La2YSc3O9 [P3m1, No. 156] / DFT-r2SCAN / unit-cell edge length a 3.650 Å / length of lattice vector c 17.20 Å / density 5.402 g/cm3 / average distance from each atom to its closest neighbor 2.227 Å
YBiCr2O6 [R3, No. 146], biaxial ε∥ = +3.6%, (0001) plane / DFT-PBE / unit-cell edge length a 5.725 Å / length of lattice vector c 13.69 Å / density 6.382 g/cm3 / average distance from each atom to its closest neighbor 2.098 Å / min. Cr–1NN distance 2.018 Å / maximum first-shell Cr–neighbour separation r_max 2.155 Å